{"compound": "solute W at the Σ11 (332) [1-10] symmetric tilt boundary of a bcc Mo bicrystal", "system": "on Mo sites, solute coverage 1.07 atoms/nm²", "method": "PBEsol + Landauer transport", "remark": "the same calculation in r2SCAN missed its lab check on pure metals' clean boundaries; the solute hardly binds there; the solute's site lies off the boundary plane; may not be converged", "solute-induced increase in specific grain boundary resistance [fΩ m²]": 0.007, "resistance–area product (RA) [fΩ m²]": 0.892, "1 − T̄ (T̄ = mean electron transmission probability) [%]": 52.7, "Landauer–Büttiker conductance per unit area [×10¹⁵ S/m²]": 0.5903}
{"compound": "clean (010) face of orthorhombic NiSi (Pnma, shortest axis b)", "system": "As atom (in AsH; bonded to H, and to Si and 2 Ni of the surface) of reacted AsH3 (split into AsH (on Ni and Si) and 2 × H (on Si)), adsorbate coverage of 0.89 per nm²", "method": "PBEsol ΔSCF on r2SCAN+rVV10 geometries", "remark": "not checked against measurements; the thin slab distorts; the surface is metastable, as it has a lower form; other products may be lower", "As 3d5/2 BE shift from As with 3 bonded H neighbors in AsH3 vapor (WF of the adsorbate-free surface added) [eV]": -3.15}
{"compound": "SiN(CH3)2 on the Si-terminated IrSi(011) surface (axes b < a < c)", "method": "RPBE//rev-vdW-DF2", "remark": "the same calculation in rev-vdW-DF2 missed its lab check", "E_f (vs. CH4(g), NH3(g), SiH4(g), H2(g)) [eV]": 1.37}
{"compound": "alpha-Ge", "system": "N on a lattice site adjacent to an interstitial H atom, ground-state configuration in each charge state", "method": "HSE", "minimum principal component of the elastic dipole tensor for q = 0 (positive = expansive) [eV]": -11.4, "P2 (q = 0), elastic dipole tensor eigenvalue with P1 ≤ P2 ≤ P3 (positive for expansion) [eV]": -11.4, "elastic dipole tensor, max. principal value (q = 0, > 0 for expansion) [eV]": 7.5}
{"compound": "GaN (0001) growth surface, 2×2, with N adatoms and H surface coverage", "system": "neutral Sc atom on Ga's site, periodic surface cell, 1.05 nm²", "method": "r2SCAN+rVV10", "remark": "this method missed its lab check", "segregation energy from the fifth atomic layer to the top atomic layer (a covered site) (negative if favourable) [eV]": 0.73, "segregation energy from the fifth atomic layer to the top atomic layer (a site that bears an adatom) (negative if favourable) [eV]": -0.75, "third-atomic-layer segregation energy referenced to the fifth atomic layer (negative if exothermic) [eV]": -0.64}
{"compound": "wurtzite GaN", "space_group": "P63mc, no. 186", "system": "K substitutional on Ga, μ_tot(q = -1) = 1 μB, μ_tot(q = -2) = 0 μB", "method": "DD-r2SCAN", "remark": "such barriers missed their lab check, and real ones can be far lower", "classical thermal barrier for electron capture from the 1D configuration-coordinate model, starting charge state -1 [eV]": 0.36, "Marcus barrier for electron capture in charge state -1 [eV]": 0.43, "Marcus barrier height for hole trapping at the defect with charge -2 [eV]": 0.50}
{"compound": "gas-phase protolysis Pt(MeCp)(CH3)3 + HN(CH3)2 → Pt(N(CH3)2)(MeCp)(CH3)2 + CH4", "method": "PBE0-D3(BJ)//ωB97X-D3(BJ)", "remark": "the same calculation in ωB97M-V missed its lab check on activation energies", "activation enthalpy at 298 K relative to the separated reactants on the singlet surface [kJ/mol]": 164.0}
{"compound": "amorphous Al2O3 with 7.2 OH per nm²", "system": "reaction O-H* + MoO2Cl2 → O-MoO2Cl* + HCl at a full inhibitor layer of 1,2,4-triazole (bound by triazole + OH* → C2H2N3* + H2O; 2.7 per nm²), less one molecule per cell,, 1.11 nm² cell", "method": "r2SCAN+rVV10", "remark": "one patch of a glass that a learned potential made; the slab has a lower form", "H–Cl distance between the reacting atoms in the transition state [Å]": 1.55, "Mo–O distance between the reacting atoms in the transition state [Å]": 1.90, "O–H distance between the reacting atoms in the transition state [Å]": 1.22, "Mo–Cl distance between the reacting atoms in the transition state [Å]": 3.23}
{"compound": "amorphous In-Ga-Zn-O (In:Ga:Zn = 4:1:1)", "system": "O atom (neighbours Zn at 1.98 Å (which has 5 O), In at 2.13 Å (4 O), In at 2.16 Å (6 O), In at 2.22 Å (6 O); 2.96 Å from the defect) at an O vacancy (charge 0; the missing O was bonded to 2 In, 1 Ga and 1 Zn; nearest metals Ga at 1.3 Å, In at 2.0 Å, In at 2.4 Å, Zn at 2.5 Å and In at 3.5 Å), broadening width 1 eV, energies corrected to reproduce the experimental peak in ZnO", "method": "r2SCAN with half a core hole", "remark": "not checked against measurements; a learned potential made the glass", "O K-edge σ_abs at peak 1 of 6 [Mb]": 0.70, "oxygen K-edge photoabsorption cross section at peak 2 of 6 [Mb]": 0.94, "O K-edge XANES intensity at the top of peak 3 of 6 (as a cross section) [Mb]": 0.92, "σ_abs at the 4th of 6 O K-edge maxima [Mb]": 0.82, "σ_abs at the 5th of 6 O K-edge maxima [Mb]": 0.73, "σ_abs at the 6th of 6 O K-edge maxima [Mb]": 0.62}
{"compound": "[SiF2(OH)2] (solvent: water)", "system": "singlet, tetrahedral structure", "method": "B3LYP-D4/C-PCM with no outer waters", "internuclear distance of the Si–F bond [Å]": 1.599, "length of the Si–O(H) bond [Å]": 1.606}
{"compound": "additional germanium atom in the amorphous SiO2 matrix", "system": "q = +2, average of the lowest-energy sites of the cells", "method": "r²SCAN", "remark": "this method missed its lab check; a learned potential made the glass", "shortest interatomic distance from Ge [Å]": 1.82}
{"compound": "Nb-substituted SrTiO3 perovskite (2 Nb replacing Ti, 1 Sr vacancy, 8-f.u. cell)", "system": "lowest in energy of the arrangements tried, cell shape and volume relaxed, space group P2", "method": "HSE06 on r2SCAN+rVV10 geometries", "remark": "not checked against measurements", "calculated energy gap [eV]": 3.4}
{"compound": "clean (101) facet of anatase-phase TiO2", "system": "ordered monolayer of the thiol C8H18S (R-SH → RS* + H*, R = octyl, H* on a surface anion), 5.17 molecules per square nanometre, with 2 in the computational cell", "method": "rev-vdW-DF2", "remark": "this kind of calculation missed its lab check; protons moved, so the layer isn't quite the equation's product", "film thickness from the topmost atom of the uncoated substrate to the topmost atom of the monolayer, ignoring hydrogen [Å]": 10.6}
{"compound": "the reaction 1/2 [RhCl(CO)2]2(g) + 1/6 (CH3)2NNH2(g) → Rh(s) + 1/3 HCN(g) + 2 CO(g) + HCl(g)", "method": "ωB97M-V with measured sublimation enthalpies", "remark": "this method missed its lab check", "ΔH(298 K) of reaction [eV]": 0.89}
{"compound": "VAl3(211) surface", "space_group": "I4/mmm, no. 139", "system": "outer planes as cut: Al/Al/V/Al at depths of 0.0/0.4/0.8/1.2 Å, axes: 3.8 × 3.8 × 8.3 Å", "method": "RPBE//rev-vdW-DF2", "remark": "not checked against measurements", "work function [eV]": 4.4}
{"compound": "non-crystalline Ga-Zn oxide of metal composition Ga:Zn = 1:1", "system": "O atom (bonded to 3 Ga; 3.18 Å from the defect) at an O vacancy holding one H (charge +1; as H on metal; the missing O was bonded to 2 Ga and 1 Zn; nearest metals Zn at 1.9 Å, Ga at 2.1 Å, Ga at 2.2 Å, Ga at 3.2 Å and Zn at 3.2 Å)", "method": "r²SCAN", "remark": "not checked against measurements; a learned potential made the glass; without the cell's charged background, about 0.2 eV higher per unit of positive charge; with the core hole its sign may differ", "initial-state O 1s core-level shift (CLS) from the mean O binding energy in the defect-free film [eV]": 0.09, "initial-state chemical shift of the O 1s XPS binding energy from the same atom's defect-free value [eV]": -0.16}